DFT results

formula & symmetry & system & functional & ionization energy [eV] \\
\hline
N3 P1 Zr1(110) slab & C2/c & N-terminated, with Zr beneath, from the bulk band edges & DFT-HSE06 & 6.5 \\